Computed values

compound  symmetry  functional  volume [Å³ per atom]
Sc4AgAl3  Pmmm  r²SCAN  19.5
C2H8Cl3CuN  C2/c  r²SCAN+rVV10  11.5